DFT results

## CaLaIr4AsP3 [Imm2]
GGA-PBEsol results
remark: doubtful: the cell and its end members may not have kept one structure
energy relative to the composition-weighted average of CaLaIr4P4 and CaLaIr4As4 in their P4/mmm forms: -6.497 meV atom⁻¹